SevenNet-l3i5 (machine-learned potential) predicts that Be3MgSeTe3 (R3m) has a volume of 23.9 Å³ per atom.